{"formula": "As1 O5 P1", "sg": "#19", "xc": "DFT (r2SCAN)", "calculated density [g cm⁻³]": 3.92, "ΔE vs. competing phases [meV atom⁻¹]": -76, "cohesive energy (E_coh) [eV atom⁻¹]": 4.67}
{"formula": "rock-salt NbC", "xc": "DFT (PBEsol)", "net magnetization [μB per atom]": 0.00}